Calculated properties

Compound, Symmetry, Case, Functional, Result
Sr₂NbVO₆, I4/m, -, r2SCAN+U, mean phonon frequency ⟨ω⟩ for Sr atoms 125 cm-1; mean phonon frequency ⟨ω⟩ for Nb atoms 263 cm-1; mean phonon frequency ⟨ω⟩ for V atoms 308 cm-1; mean phonon frequency ⟨ω⟩ for O atoms 407 cm-1
Tl6HgBr8, R-3, -, r2SCAN+rVV10, calculated band-gap energy 2.08 eV
Ag₆TiF₁₂, R3̄, -, r2SCAN meta-GGA, mean phonon frequency ⟨ω⟩ for Ag atoms 99 cm-1; mean phonon frequency ⟨ω⟩ for Ti atoms 338 cm-1; mean phonon frequency ⟨ω⟩ for F atoms 226 cm-1
Nb3B4, Immm, -, r2SCAN meta-GGA, superconducting gap Δ 0.031 meV; London penetration depth λ_L 39 nm; SC coherence length (ξ) 3500 nm; electronic specific heat coefficient γ including electron-phonon enhancement 6.1 mJ/(K² mol of formula units); density of states at the Fermi level for both spins 0.27 per eV per atom; unscreened plasma frequency 5.8 eV
KLiSi₂O₅, P2₁, conduction electrons, HSE06 + SOC, largest ratio of power factor to scattering time at room temperature 3.0 ×10¹⁰ W/(m K² s); largest ratio of power factor to scattering time at 600 K 8.3 ×10¹⁰ W/(m K² s); largest ratio of power factor to scattering time at 900 K 15 ×10¹⁰ W/(m K² s)
BaPbSi₂O₆, Cmcm, -, r2SCAN meta-GGA, highest polar LO phonon frequency 1160 cm-1
La2SnO5, Pnma, -, r2SCAN meta-GGA, Fröhlich coupling constant α for electrons 2.10; electron polaron stabilization energy 127 meV; polaron effective mass m*_p (electron) 0.73 m_0; average energy of the polar longitudinal-optic modes 59 meV
Cu2WSe4, I-42m, holes, HSE06 + SOC, thermopower S with 1e+18 carriers/cm³ at 900 K 725 μV K⁻¹; thermopower S with 1e+19 carriers/cm³ at 900 K 527 μV K⁻¹; thermopower S with 1e+20 carriers/cm³ at 900 K 332 μV K⁻¹; thermopower S with 1e+21 carriers/cm³ at 900 K 156 μV K⁻¹